First-principles data

| Crystal | Space group | Case | Method | Remark | Result |
|---|---|---|---|---|---|
| 4H-SiC | P63mc | interstitial P, 4H polytype, charge +1 | DFT-PBEsol | from a small supercell, whose images affect the defect strongly | on-site IFC of P (softest axis) 16.4 eV/Å²; middle eigenvalue of the on-site force-constant matrix of P 26.8 eV/Å²; largest eigenvalue of the on-site force-constant matrix of P 39.5 eV/Å² |
| gallium(III) arsenide | - | phosphorus at the gallium position (P_{Ga}), zero net charge | DFT-PBEsol | from a small supercell, whose images affect the defect strongly; the force constants are rough | on-site IFC of P (isotropic) 7.4 eV/Å² |